First-principles data

When an ultrathin sheet of As (Cmce, No. 64) (number of layers: 2) is calculated with PBE+D3(BJ), the cleavage energy is 0.67 J m⁻².

When an ultrathin sheet of NbSSe (P6_3mc, No. 186) (number of layers: 2) is calculated with DFT-LDA (remark: doubtful: it includes the strain energy of another functional's geometry), the cleavage energy is 0.34 J m⁻².

We ran DFT-LDA on a sheet of InS (P63/mmc) (3 layers) and found that its cleavage energy is 0.18 J m⁻².

When an ultrathin sheet of CdCl2-type NiCl2 (number of layers: 2) is calculated with rev-vdW-DF2, the cleavage energy is 0.24 J m⁻².

We ran rev-vdW-DF2 on a sheet of alpha-SnSe (Pnma) (4 layers) (remark: doubtful) and found that its cleavage energy is 0.46 J m⁻².

When an ultrathin sheet of CrOCl (Pmmn, No. 59) (number of layers: 2) is calculated with rev-vdW-DF2, the cleavage energy is 0.23 J m⁻².

When an ultrathin sheet of ZrSn3Se8 (P-3m1, No. 164) (number of layers: 2) is calculated with PBE+D3(BJ), the cleavage energy is 0.41 J m⁻².

We ran r²SCAN+rVV10 on a sheet of SnPtS2Se2 (Pm) (2 layers) and found that its cleavage energy is 0.34 J m⁻².

When an ultrathin sheet of BiSb3Te6 (Cm, No. 8) (number of layers: 2) is calculated with PET-MAD-S 1.6+D3(BJ) (machine-learned potential), the cleavage energy is 0.35 J m⁻².

When an ultrathin sheet of Ti2Te2P (R-3m, No. 166) (number of layers: 2) is calculated with optB88-vdW, the cleavage energy is 0.39 J m⁻².

We ran PET-MAD-S 1.6+D3(BJ) (machine-learned potential) on an ultrathin sheet of ordered SnS0.5Se1.5 (Pm, No. 6) (number of layers: 2) and found that its cleavage energy is 0.31 J m⁻².

We ran PBE+D3(BJ) on a sheet of NbWS2Se2 (Cm) (1 layer) and found that its cleavage energy is 0.63 J m⁻².

When an ultrathin sheet of ZrSnSe4 (C2/m, No. 12) (number of layers: 2) is calculated with PBE+D3(BJ), the cleavage energy is 0.41 J m⁻².

When an ultrathin sheet of CaNiPI (R3m, No. 160) (number of layers: 2) is calculated with DFT-LDA (remark: doubtful), the cleavage energy is 0.18 J m⁻².

We ran MACE-MPA-0+D3(BJ) (machine-learned potential) on an ultrathin sheet of ordered InSe0.5S0.5 (R3m, No. 160) (number of layers: 4) and found that its cleavage energy is 0.28 J m⁻².

We ran PBE+D3(BJ) on an ultrathin sheet of 2H-TaS2 (number of layers: 2) and found that its cleavage energy is 0.55 J m⁻².